{"compound": "Zr₅TaSi₄", "space_group": "#83", "system": "neutral H at an interstitial site, 30-site supercell, all Δμ = 0 relative to the elemental phases", "method": "HSE", "remark": "doubtful: it includes the strain energy of another functional's geometry", "energy of formation [eV]": -1.0}
{"compound": "ordered Hf₃Zr₀.₅Ti₀.₅N", "space_group": "#225", "method": "r2SCAN+D3(BJ)", "density of states N(E) averaged over approximately E_F ± 0.4 eV [states/eV per atom]": 0.847, "alloy formation enthalpy from the Pm3̄m parent compounds Hf₃ZrN and Hf₃TiN [meV atom⁻¹]": 9.422}
{"compound": "Ga4P2SbAs", "space_group": "Pm", "method": "BEEF-vdW", "enthalpy of formation [eV atom⁻¹]": -0.3}
{"compound": "alpha-disodium dichromate", "space_group": "#2", "system": "S dopant on an O site (site 1 of 7), on 1 of 28 sublattice sites", "method": "HSE", "computed largest gap near E_F [eV]": 3.091, "computed highest occupied to lowest unoccupied eigenvalue gap [eV]": 3.091}
{"compound": "Y₂ZrAs₃(1 1 0) surface", "space_group": "#139", "system": "thickness t = 5.6 Å", "method": "HSE", "remark": "doubtful: it includes the strain energy of another functional's geometry", "E_surf [J/m^2]": 0.7}
{"compound": "Au₃CuIn(1 0 0) surface", "space_group": "#59", "system": "thickness t = 8.3 Å", "method": "r2SCAN+SOC", "remark": "doubtful", "density of states N(E) averaged over approximately E_F ± 0.2 eV [states/eV per atom]": 0.358}
{"compound": "Ti₅Ru₂C₃", "space_group": "#166", "system": "neutral vacant Ti site (site 3 of 3), 40-site supercell", "method": "GGA-PBEsol", "density of states N(E) averaged over approximately E_F ± 0.4 eV [states/eV per atom]": 0.526}
{"compound": "Pt₂PdGe₄(112̄0) surface", "space_group": "#166", "system": "thickness t = 6.0 Å", "method": "AM05", "remark": "doubtful: it includes the strain energy of another functional's geometry", "E_surf [J/m^2]": 1.0}
{"compound": "Ga₆Se₅S", "space_group": "#156", "system": "neutral vacant Ga site (site 6 of 6), 36-site supercell, all Δμ = 0 relative to the elemental phases", "method": "r2SCAN+rVV10", "remark": "doubtful: it includes the strain energy of another functional's geometry", "energy of formation [eV]": 3.1}
{"compound": "ordered Zr₀.₅Ti₀.₅Se₀.₅Te₁.₅", "space_group": "#6", "method": "LDA", "density of states N(E) averaged over approximately E_F ± 0.4 eV [states/eV per atom]": 0.453}
{"compound": "BaMgF4", "space_group": "Cmcm", "system": "(010) surface, 21.6 Å film", "method": "LDA", "ionisation energy [eV]": 8.5}
{"compound": "CsRbCa2Bi2", "space_group": "P4mm", "system": "neutral Cs vacancy, 24-atom cell", "method": "r²SCAN", "remark": "doubtful: a label or description may not fit the structure that was computed", "average displacement of first-nearest-neighbor atoms away from the defect site [Å]": -0.064}
{"compound": "AuZn", "space_group": "P213", "system": "(001) surface, 7.5 Å film", "method": "GGA-PBEsol", "remark": "doubtful", "density of states N(E) averaged over approximately E_F ± 0.2 eV [states/eV per atom]": 0.272}
{"compound": "LaCu2GaGe", "space_group": "P4/nmm", "system": "(100) surface, 8.4 Å film", "method": "r²SCAN", "work function φ [eV]": 4.0}
{"compound": "TiNiAl₂", "system": "thin (001)-oriented layer, approximately 12 Å thick, indexed in the ordered unit cell, with Cu on the outermost Al sites", "method": "GGA-PBEsol", "density of states N(E) averaged over approximately E_F ± 0.2 eV [states/eV per atom]": 0.634}
{"compound": "Mg₂Ir₃Sb", "system": "thin (101̄0)-oriented layer, approximately 8 Å thick, indexed in the ordered unit cell, with Cd on the outermost Mg sites", "method": "HSE", "density of states N(E) averaged over approximately E_F ± 0.2 eV [states/eV per atom]": 0.466}